First-principles data

PBEsol on HSE06 geometries gives a substitutional Ta impurity at the Si site in 4H-SiC (4H polytype, charge -1, spin 1, on the quasi-cubic site of Si, about C3v symmetry, nucleus: Si with 4 C at 1.88 to 1.90 Å, 4.54 Å from the atom with the most spin, mean of 3 alike) (remark: the isotropic part lacks core polarization) a Si-29 contact hyperfine constant of -4.06 MHz and a ²⁹Si dipolar hyperfine coupling T (A∥ = a_iso + 2T) of -0.08 MHz.

binary-encounter-Bethe (BEB) theory on G0W0 levels//ωB97X-D3(BJ) gives gaseous C3H8 (name: propane) (remark: not checked against measurements) an electron-impact TICS at 200 eV of 7.00 Å², an electron-impact TICS at 500 eV of 4.06 Å² and an electron-impact TICS at 1000 eV of 2.45 Å².

RPBE on r2SCAN geometries predicts that an excess Li atom in non-crystalline Ru₅₀Zr₅₀ (atom relaxed after insertion at the largest voids, unweighted mean over sites) (remark: the same calculation in r2SCAN missed its lab check; a learned potential made the glass; single hops understate the barrier to diffusion) has a migration barrier of the lowest-energy single hop, relative to its starting site of 0.84 eV.

r2SCAN ΔSCF on r2SCAN+rVV10 geometries predicts that an N atom (in C6H17HfN3; bonded to 2 C and Hf, and to Si of the surface) of reacted Hf(NMe2)4 (split into C6H17HfN3 (on N and Si), H (on N) and C2H6N (on Si)) on bare β-Si3N4(10-10) (coverage 0.76 per nm²) (remark: not checked against measurements; other products may be lower) has a ΔEB(N 1s) vs. N bonded to 2 C and 1 Hf in Hf(NMe2)4(g) of 2.82 eV, a N 1s core-level shift in the initial-state approximation, referenced to N bonded to 2 C and Hf in gas-phase Hf[N(CH3)2]4 of 3.76 eV and a final-state contribution to the N 1s binding energy shift relative to N bonded to 2 C and Hf in gas-phase Hf(NMe2)4 of -0.94 eV.

DFT-PBEsol gives Caᵢ diffusion in cuprite (Cu₂O) (path: the lowest for long-range travel, charge +2) (remark: a rival form or path lies close; not checked against measurements) a lowest eigenvalue of the saddle-point elastic dipole tensor relative to the orientation-averaged ground state (positive for lattice expansion) of -11.2 eV, an intermediate principal value of the saddle-point elastic dipole tensor relative to the orientation-averaged ground state (positive = expansive) of -10.4 eV and a highest principal value of the activation elastic dipole tensor (saddle point minus orientation-averaged ground state, positive for expansion) of -3.5 eV.

DFT-r2SCAN predicts that the B–Ga complex (B(Ga)–Gaᵢ) in GaN (charge 0, Cs symmetry, local vibrational mode: the 4th highest of 4, in a phonon gap) (remark: its lab check passed, but had no case like this) has a harmonic frequency of 366 cm^-1 and an ω_harm (defect B: ¹¹B → ¹⁰B) of 379 cm^-1.

harmonic transition-state theory on rev-vdW-DF2 gives SiHCl₃* → SiCl₃* + H* on F-precovered, Si-terminated Mo₃Si(110) (14.8 F/nm²) (surface cell area 1.35 nm²) (remark: this method missed its lab check on clean surfaces' barriers; the layer has a lower arrangement that the search missed; the surface itself rearranges; counts from the reactant's rearranged layer; the top may be too high, as its layer is in a higher form than the reactant's; may include a further rebuilding of the surface; the barrier may be too low, as DFT didn't follow the whole path) a log10 of the unblocked reaction probability per gas-surface encounter at 300 °C (no blocking by the layer) of -14.1.

DFT-r2SCAN predicts that C on La's site in hexagonal La2O3 (P-3m1) (net spin 1 μB at charge 0 and 0 μB at charge -1, in a metastable form at charge 0) (remark: it has rearranged away from the named sites; one charge is never the lowest (negative U)) has a mass-weighted lattice relaxation ΔQ between the 0 and -1 charge states of 5.50 amu^½ Å and a peak atomic displacement for the 0/-1 charge-state pair of 0.88 angstrom.

DFT-r2SCAN predicts that a Ga atom (bonded to 4 O; 3.85 Å from the defect) at an O vacancy (charge +2; the missing O was bonded to 3 In; nearest metals In at 2.5 Å, In at 2.6 Å, In at 3.0 Å, Zn at 3.2 Å and Zn at 3.4 Å) in amorphous InGaZnO_x (In/Ga/Zn molar ratio 3/1/2) (remark: such values missed their lab check; a learned potential made the glass) has a ⁷¹Ga C_Q of -9.2 MHz and an electric field gradient asymmetry parameter of 0.88.

r2SCAN ΔSCF on r2SCAN+rVV10 geometries gives an Al atom (in CH3AlCl; bonded to C and Cl, and to 2 Si of the surface) of reacted AlMe2Cl (split into CH3AlCl (on Si) and CH3 (on Si)) on Si(111)-2×2 with adatoms plus rest atoms, clean (coverage 0.65 × 10¹⁴ cm⁻²) (remark: its lab check passed, but had no case like this; the real surface's full reconstruction is left out; its calibration, in a metal, may not carry over; other products may be lower) an Al 2p3/2 core ionization energy (relative to the vacuum level of the surface with no adsorbate, calibrated using one experimental peak) of 78.22 eV.

r2SCAN on r2SCAN+rVV10 geometries predicts that a C atom (in C8H17CoN2; bonded to 2 N and C) of the adsorbed product of the step O-H* + Co(iPr-amd)2 → O-Co(iPr-amd)* + HiPr-amd (iPr-amd = N,N'-diisopropylacetamidinato) on (101) surface of α-cristobalite SiO₂ with a single-silanol density of 4.9 nm⁻² (coverage 0.61 × 10¹⁴ cm⁻²) (remark: the product may have lower forms; less sure, as electrons probably drifted into a level that the hole pulls down) has a net Bader charge of the core-ionized carbon atom, core-hole charge included of -0.20 e and an increase in the adsorbate's Bader electron population with the core hole (an overestimate of the charge transfer) of 0.17.

DFT-HSE06 gives the Be–O complex (Be(In)–O(P)) in InP (most stable configuration of each charge state) a relaxation volume (charge state +2, electron reservoir at the VBM) of 16.6 Å^3, a relaxation volume in charge state +2 with the Fermi level at the conduction band minimum of 45.0 Å^3, a lowest (most negative or least positive) strain derivative of the formation energy among defect orientations, (001) biaxial tension, charge state +2, Fermi level at the valence band maximum of -94 meV/%, a biaxial strain coefficient of the defect formation energy ((001) plane, tensile positive), highest value over all orientations, charge state +2, Fermi energy at the valence-band edge of -12 meV/%, a strain derivative of the defect formation energy for uniaxial stress along [110] (tensile strain positive), charge state +2, EF at the VBM, minimum over defect orientations of -60 meV/% and a max ∂E_form/∂ε for [110] uniaxial stress, tension positive, maximum taken over orientations, charge state q = +2, εF = VBM of 10 meV/%.

HSE06 (relaxed in HSE06) + transition-state theory with r2SCAN prefactors predicts that interstitial H in amorphous In-Sn-Zn oxide (In:Sn:Zn = 1:1:1) (150-atom sample no. 3) (remark: a learned potential made the glass; the activation energy is too high, to judge by measurements on In-Ga-Zn oxides) has a log₁₀(D / cm² s⁻¹) in charge state +1 at 100 °C of -17.0, a log₁₀(D / cm² s⁻¹) in charge state +1 at 200 °C of -14.1, a log₁₀(D / cm² s⁻¹) in charge state +1 at 300 °C of -12.1 and a log₁₀(D / cm² s⁻¹) in charge state +1 at 400 °C of -10.7.

DD-r2SCAN predicts that the N–H complex (N(O)–Hᵢ) in monoclinic Ga₂O₃ (3-fold Ga-coordinated O site, mean distance 1.87 Å, total magnetic moment 1 μB for q = +1 and 0 μB for q = 0, metastable configuration for q = +1) (remark: one charge is never the lowest (negative U); the host also self-traps holes; from an extrapolated curve; such barriers missed their lab check, and real ones can be far lower) has a height of the crossing point above the initial-state minimum in the configuration coordinate diagram, hole capture at q = 0 of 0.01 eV and an Eb (Marcus), hole capture, q = 0 of 0.04 eV.

DFT-PBEsol predicts that the [001]-oriented step edge on the (110) face of Ir (Fm3̄m) (stepped (430) face without reconstruction, monolayer steps, 9.5 Å terrace width, mean of the 11-coordinate Ir atoms counting bonds up to 3.25 Å) has an outward displacement from the bulk position normal to the vicinal surface of 0.05 angstrom, an average bond length change relative to bulk of -0.5 % and a centroid of the occupied d-projected DOS with respect to EF of -3.73 eV.

RPBE predicts that a regular near-interface Si–Si bond in SiO₂/Si₀.₅Ge₀.₅(001) (Si₀.₅Ge₀.₅ pseudomorphic to Si) (1.6 Å into the Si0.5Ge0.5 from interface 1, total charge 0, reaction: Si-Si + NH3 → Si-NH2 + H-Si) (remark: one path at one site in one model; an end point may not be fully relaxed; the start differs between HSE06 and r2SCAN; not checked against measurements) has an initial-state energy on the reaction path, measured from the bare neutral site and isolated NH₃ of 1.05 eV.